{"formula": "2H-WSe₂ (space group P63/mmc) with Os replacing 4.17% of the W atoms (6.7×10²⁰ cm⁻³)", "case": "bulk layered crystal, periodic array of neutral dopants, at the undoped r2SCAN+rVV10 lattice, site symmetry mm2, no spin-orbit coupling", "xc": "HSE06 on r2SCAN+rVV10 geometries", "remark": "not checked against measurements", "shift on doping of the fourth-lowest level into which the conduction band edge splits [eV]": 0.074, "spectral weight of the fourth-lowest level into which the conduction band edge splits [%]": 10}